Task: estimate the the study of adsorption in BEEF-vdW (on RPBE's structures) result for tetragonal Ta$_{3}$ZrC$_{4}$ (100) in I4/mmm.
Answer: BEEF-vdW error estimate for E$_{ads}$(H) 0.21 eV

Q: What does the study of adsorption in BEEF-vdW (on RPBE's structures) give for tetragonal PtCo$_{4}$ (121) in I4/m?
A: The BEEF-vdW error estimate for E$_{ads}$(H) is 0.08 eV, the BEEF-vdW error estimate for E$_{ads}$(N) is 0.30 eV and the σ$_{BEEF}$-vdW(ΔE$_{ads}$(H) − ΔE$_{ads}$(N)) is 0.24 eV.

Task: estimate the the study of adsorption in BEEF-vdW (on RPBE's structures) result for ε-Hf$_{3}$N$_{2}$ (01-15).
Answer: BEEF-vdW error estimate for E$_{ads}$(H) 0.11 eV

Task: estimate the the study of adsorption in BEEF-vdW (on RPBE's structures) result for L12 trinickel aluminide (111).
Answer: BEEF-vdW error estimate for E$_{ads}$(H) 0.09 eV, BEEF-vdW error estimate for E$_{ads}$(O) 0.25 eV and σ$_{BEEF}$-vdW(ΔE$_{ads}$(H) − ΔE$_{ads}$(O)) 0.28 eV